First-principles data

Compound  Space group  Functional  Result
Ca3Cr2O7  I4/mmm, #139  r2SCAN+U  mean Bader basin volume (Ca) 11.6 Å³; mean Bader basin volume (Cr) 6.4 Å³; mean Bader basin volume (O) 12.5 Å³
chromium antimonate  I-4m2, #119  r2SCAN+U  mean Bader basin volume (Cr) 7.9 Å³; mean Bader basin volume (Sb) 9.1 Å³; mean Bader basin volume (O) 13.9 Å³
SmRh4B4  P42/nmc  r²SCAN  mean Bader basin volume (Sm) 15.5 Å³; mean Bader basin volume (Rh) 14.7 Å³; mean Bader basin volume (B) 7.9 Å³
C5H4N4O  C2/c, #15  r2SCAN+rVV10  mean Bader basin volume (C) 9.2 Å³; mean Bader basin volume (H) 4.7 Å³; mean Bader basin volume (O) 16.5 Å³; mean Bader basin volume (N) 12.5 Å³
LaIrAuGa2  P4/nmm, #129  r²SCAN  mean Bader basin volume (La) 21.4 Å³; mean Bader basin volume (Ir) 25.4 Å³; mean Bader basin volume (Au) 23.7 Å³; mean Bader basin volume (Ga) 14.6 Å³
Na5Tb4Si4O16F  I-4, #82  r²SCAN  mean Bader basin volume (Na) 8.6 Å³; mean Bader basin volume (Tb) 13.2 Å³; mean Bader basin volume (Si) 2.7 Å³; mean Bader basin volume (O) 15.3 Å³; mean Bader basin volume (F) 11.7 Å³
FrPb2F5  I4/mmm, #139  r2SCAN+rVV10  mean Bader basin volume (Fr) 33.7 Å³; mean Bader basin volume (Pb) 22.3 Å³; mean Bader basin volume (F) 14.8 Å³
VPd5Pt4  C2/m  r²SCAN  mean Bader basin volume (V) 9.5 Å³; mean Bader basin volume (Pd) 14.7 Å³; mean Bader basin volume (Pt) 16.4 Å³
Y6GaSe2S3  C2/m, #12  r²SCAN  mean Bader basin volume (Y) 15.9 Å³; mean Bader basin volume (Ga) 33.0 Å³; mean Bader basin volume (Se) 31.2 Å³; mean Bader basin volume (S) 28.2 Å³
Sr3TiVO7  I4mm, #107  r2SCAN+U  mean Bader basin volume (Sr) 16.0 Å³; mean Bader basin volume (Ti) 6.6 Å³; mean Bader basin volume (V) 6.6 Å³; mean Bader basin volume (O) 13.1 Å³
KLi4Cu3F12  Im-3, #204  r²SCAN  mean Bader basin volume (K) 15.7 Å³; mean Bader basin volume (Li) 2.9 Å³; mean Bader basin volume (Cu) 9.4 Å³; mean Bader basin volume (F) 12.6 Å³
BaAu4Sb4  P42/n  r2SCAN+rVV10  mean Bader basin volume (Ba) 28.9 Å³; mean Bader basin volume (Au) 27.0 Å³; mean Bader basin volume (Sb) 25.6 Å³
Ga4Sb3As  P-43m, #215  r2SCAN+rVV10  mean Bader basin volume (Ga) 19.6 Å³; mean Bader basin volume (Sb) 35.5 Å³; mean Bader basin volume (As) 30.3 Å³
rhombohedral graphite (carbon)  -  r2SCAN+rVV10  mean Bader basin volume (C) 8.7 Å³
HfRh6Ge4  P-6m2, #187  r²SCAN  mean Bader basin volume (Hf) 14.7 Å³; mean Bader basin volume (Rh) 16.5 Å³; mean Bader basin volume (Ge) 12.9 Å³
YScWO6  P-31c  r²SCAN  mean Bader basin volume (Y) 12.9 Å³; mean Bader basin volume (Sc) 8.3 Å³; mean Bader basin volume (W) 8.5 Å³; mean Bader basin volume (O) 14.2 Å³
RbNaUCl6  P-31c  r2SCAN+U  mean Bader basin volume (Rb) 29.8 Å³; mean Bader basin volume (Na) 9.4 Å³; mean Bader basin volume (U) 19.1 Å³; mean Bader basin volume (Cl) 37.0 Å³
LaY2Te3  Immm, #71  r2SCAN+rVV10  mean Bader basin volume (La) 24.4 Å³; mean Bader basin volume (Y) 17.6 Å³; mean Bader basin volume (Te) 41.2 Å³
Sc2ZnAl3  Pmm2  r²SCAN  mean Bader basin volume (Sc) 12.2 Å³; mean Bader basin volume (Zn) 23.7 Å³; mean Bader basin volume (Al) 19.9 Å³
LaYSeS  R3m  r²SCAN  mean Bader basin volume (La) 23.4 Å³; mean Bader basin volume (Y) 15.8 Å³; mean Bader basin volume (Se) 32.2 Å³; mean Bader basin volume (S) 27.4 Å³
ScMgRh4In2  P4/mmm  r²SCAN  mean Bader basin volume (Sc) 9.7 Å³; mean Bader basin volume (Mg) 5.3 Å³; mean Bader basin volume (Rh) 20.3 Å³; mean Bader basin volume (In) 15.7 Å³
La4PS3  Pm-3m, #221  r2SCAN+rVV10  mean Bader basin volume (La) 22.5 Å³; mean Bader basin volume (P) 31.6 Å³; mean Bader basin volume (S) 28.3 Å³
SrHgGeS4  Ama2  r2SCAN+rVV10  mean Bader basin volume (Sr) 19.2 Å³; mean Bader basin volume (Hg) 23.5 Å³; mean Bader basin volume (Ge) 12.4 Å³; mean Bader basin volume (S) 28.8 Å³
Sb2F13  P-1  r2SCAN+rVV10  mean Bader basin volume (Sb) 8.3 Å³; mean Bader basin volume (F) 14.4 Å³
NiIrSbO6  P42nm, #102  r2SCAN+U  mean Bader basin volume (Ni) 8.4 Å³; mean Bader basin volume (Ir) 11.3 Å³; mean Bader basin volume (Sb) 9.3 Å³; mean Bader basin volume (O) 11.4 Å³
silver hydrogen phosphate  P3112, #151  r²SCAN  mean Bader basin volume (Ag) 19.2 Å³; mean Bader basin volume (H) 1.1 Å³; mean Bader basin volume (P) 2.9 Å³; mean Bader basin volume (O) 14.3 Å³
Sc6CoSn2  P-62m, #189  r²SCAN  mean Bader basin volume (Sc) 14.0 Å³; mean Bader basin volume (Co) 34.4 Å³; mean Bader basin volume (Sn) 39.5 Å³
(NH4)2NaInF6  Fm-3m, #225  r²SCAN  mean Bader basin volume (Na) 7.1 Å³; mean Bader basin volume (In) 11.0 Å³; mean Bader basin volume (N) 14.0 Å³; mean Bader basin volume (H) 2.5 Å³; mean Bader basin volume (F) 15.2 Å³
Ti3Mn2Si3  Cmcm, #63  r²SCAN  mean Bader basin volume (Ti) 11.1 Å³; mean Bader basin volume (Mn) 13.2 Å³; mean Bader basin volume (Si) 18.5 Å³
FeAl2Se4  I-4, #82  r²SCAN  mean Bader basin volume (Fe) 14.8 Å³; mean Bader basin volume (Al) 6.3 Å³; mean Bader basin volume (Se) 36.0 Å³
HgCl2  Pnma  r2SCAN+rVV10  mean Bader basin volume (Hg) 23.2 Å³; mean Bader basin volume (Cl) 28.0 Å³
CrMn4Ga  C2/m, #12  r²SCAN  mean Bader basin volume (Cr) 13.9 Å³; mean Bader basin volume (Mn) 14.1 Å³; mean Bader basin volume (Ga) 17.3 Å³